{"compound": "C2Ge4Si5Sn", "space_group": "Pm, No. 6", "system": "-1% biaxial strain in the (001) plane", "method": "PBEsol", "remark": "doubtful", "electronic DOS in a window of about ±0.4 eV centered on the Fermi energy [states/eV per atom]": 0.206, "strain energy [meV/atom]": 2.142}